{"compound": "YAl3N4", "space_group": "Cm", "method": "r2SCAN", "remark": "signs depend on the cell's orientation", "piezoelectric charge coefficient d31 [pC/N]": -4.4, "piezoelectric charge coefficient d32 [pC/N]": 2.6, "piezoelectric charge coefficient d33 [pC/N]": 0.3, "piezoelectric charge coefficient d35 [pC/N]": -1.6}